Computed values

PBEsol run on Ge2HfTi (No. 38) finished: lattice parameter along the a axis = 7.479 angstrom, lattice parameter b = 3.802 angstrom, c lattice constant = 4.774 angstrom
PBE run on luzonite-type Ga3InP4 (No. 215), Si atom occupying a P lattice site, 25% Si-doped finished: lattice parameter along the a axis = 5.654 angstrom, mean dopant–neighbour distance over the 4 closest atoms = 2.459 angstrom, per-atom volume change ΔV/V0 = 1.960 %
PBE run on Sc3AlInN5 (Cm) finished: lattice parameter along the a axis = 10.00 angstrom, lattice parameter b = 4.515 angstrom, c lattice constant = 7.034 angstrom
PBEsol run on Mg2Cd3Te5 (Cm), Hg substituting for Cd (site 2 of 3), 1 in 9 finished: lattice parameter along the a axis = 7.938 angstrom, lattice parameter b = 4.583 angstrom, c lattice constant = 18.82 angstrom, mean dopant–neighbour distance over the 4 closest atoms = 2.820 angstrom, per-atom volume change ΔV/V0 = 0.068 %